At the rSCAN level, tetragonal LiCa2AlSe4 (I-4) shows a formation energy of -1.61 eV per atom.
At the TM level, trigonal Hf2MoSe3Te3 (P3m1) (remark: doubtful: it includes the strain energy of another functional's geometry) shows a formation energy of -0.79 eV per atom.
According to vdW-DF-C09, WCo2Ni (P4/mmm) has a formation energy of -0.08 eV per atom.
According to PET-OMat-S (machine-learned potential), rhombohedral Hf2Mn3Ru (R-3m) has a formation energy of -0.35 eV per atom.
At the TM level, BaRuPtO6 (P-31c) (remark: doubtful: it includes the strain energy of another functional's geometry) shows a formation energy of -1.29 eV per atom.
At the MACE-MPA-0 (machine-learned potential) level, orthorhombic MnPd3Au4 (Immm) shows a formation energy of -0.17 eV per atom.
At the rVV10 level, rhombohedral Zr3WSe8 (R-3m) shows a formation energy of -0.98 eV per atom.
At the PET-MAD-S 1.6 (machine-learned potential) level, orthorhombic Cu4In4Se7S (Imm2) shows a formation energy of -0.56 eV per atom.
At the r²SCAN level, Ta3TiMo2Pt2 (I4mm) shows a formation energy of -0.48 eV per atom.
At the PET-OMat-S (machine-learned potential) level, hexagonal TaAu3 (P-6m2) shows a formation energy of -0.04 eV per atom.
According to SevenNet-0 (machine-learned potential), tetragonal Mg2HfTiIr2Zn2 (P-4m2) has a formation energy of -0.51 eV per atom.
According to r²SCAN, cubic Sc4Ir3RhPt4Zn4 (P-43m) has a formation energy of -0.87 eV per atom.
According to SCAN+rVV10, monoclinic Cd2HgMgTe4 (Cm) (remark: doubtful: it includes the strain energy of another functional's geometry) has a formation energy of -0.49 eV per atom.
At the MS1 level, rhombohedral Mg2ScPt9 (R-3m) (remark: doubtful: it includes the strain energy of another functional's geometry) shows a formation energy of -0.61 eV per atom.
According to SOGGA, monoclinic PdNi5 (C2/m) (ferromagnetic) (remark: doubtful: it includes the strain energy of another functional's geometry) has a formation energy of 0.04 eV per atom.
According to GGA-PBEsol, triclinic CdHgGe2P3As (P1) has a formation energy of -0.03 eV per atom.
According to AM05, tetragonal MgZrNi2 (P42/mmc) (remark: doubtful: it includes the strain energy of another functional's geometry) has a formation energy of -0.20 eV per atom.
According to r2SCAN+D3(BJ), triclinic C2H7N3O2 (P-1) has a formation energy of -0.25 eV per atom.
According to r²SCAN, CdHg3Pb2Si2P8 (C2) has a formation energy of 0.02 eV per atom.
According to PET-OMat-S+D3(BJ) (machine-learned potential), monoclinic MgCuAlTe3 (Cm) has a formation energy of -0.41 eV per atom.
At the MACE-MPA-0 (machine-learned potential) level, trigonal Zr3PtS6Se2 (P3m1) (remark: doubtful: it includes the strain energy of another functional's geometry) shows a formation energy of -1.19 eV per atom.
According to GGA-PBEsol, YbH4As2 (I41/amd) has a formation energy of -0.20 eV per atom.
According to GGA-PBEsol, tetragonal SrLa2Nb2O9 (I4/mmm) has a formation energy of -3.19 eV per atom.
According to r²SCAN, cubic CrMn2 (Fd-3m) has a formation energy of 0.54 eV per atom.
According to r²SCAN, orthorhombic Cu4Ge2Se3S3 (Pmm2) (Pmm2 ordered phase, 56% dissimilar pairs) has a formation energy of -0.35 eV per atom.
At the r²SCAN level, tetragonal YAu2Sn2 (P4/nmm) shows a formation energy of -0.49 eV per atom.
According to MACE-MPA-0 (machine-learned potential), rhombohedral Ga3Al5P7As (R3m) has a formation energy of -0.53 eV per atom.
According to r²SCAN, orthorhombic Cu3GeS4 (Pmn21) has a formation energy of -0.43 eV per atom.
At the r²SCAN level, tetragonal ZrGe5P8 (I-4) shows a formation energy of 0.04 eV per atom.
According to RPA@PBEsol, RhCo3 (P-6m2) (remark: doubtful: it includes the strain energy of another functional's geometry) has a formation energy of 0.02 eV per atom.
At the HSE06 level, monoclinic Rb2LaYO4 (P2/m) (remark: doubtful: it includes the strain energy of another functional's geometry) shows a formation energy of -2.75 eV per atom.
According to HSE06, YIr2B2 (Fddd) (remark: doubtful: it includes the strain energy of another functional's geometry) has a formation energy of -0.88 eV per atom.